Within GGA-PBEsol, a (11-20)-oriented CSiW₂ surface (P-6m2, no. 187) (d_slab = 8.9 Å) is found to have a work function of 4.53 eV.
zinc-blende boron monophosphide (F-43m, no. 216) was studied in GGA-PBEsol, where its ΔHf equals -0.44 eV/atom. When BP (F-43m) is measured, the formation enthalpy is -29 kcal/mol (cubic, 295 K, from violet phosphorus).